First-principles data

Y4As2PSb [Cmmm] was studied in r2SCAN, where its mass per unit volume equals 5.365 g/cm³, its mean NN distance equals 2.899 Å, its unit-cell parameter a equals 8.348 Å, its b equals 11.77 Å, its c-axis lattice parameter equals 4.146 Å and its mean interatomic distance between arsenic and its 6 nearest neighbouring atoms equals 2.944 Å. The neutral Pd self-interstitial in Pd3Sb2 [Ibam] (supercell of 30 atoms) was studied in r2SCAN+SOC, where its electronic density of states near the Fermi level (within about 0.4 eV) equals 0.383 states/eV per atom.